Calculated properties

Crystal  System  Theory  Remark  d$_{avg}$ of the bonds involved in the stretching mode [Å]
Q³ α-cristobalite SiO$_2$(101) surface (4.9 SiOH nm⁻²)  band of the Si-O stretch of O bonded to Hf and Si (mixed with the Hf-O stretch of O bonded to Hf and Si; one mode per cell) at the reacting site after the step O-HfI3* + H2S → O-HfI2(SH)* + HI (earlier: HfI4 binds at O-H and loses I as HI), lateral cell size 1.6 nm²  GGA-PBEsol  the product may have lower forms  1.628
InGaZnO$_4$ (amorphous, surface OH: 6.9 nm⁻²)  band of the O-H stretch of hydrogen-bonded OH bonded to Ga and In (the lower in wavenumber of 2 such; one mode per cell) at the reacting site before the step O-SiH2(NEt2)* + H2O → O-SiH2(OH)* + HNEt2 (earlier: SiH2(NEt2)2 binds at O-H and loses NEt2 as HNEt2), lateral cell size 1.2 nm²  GGA-PBEsol  one small patch, and a learned potential made the glass  1.010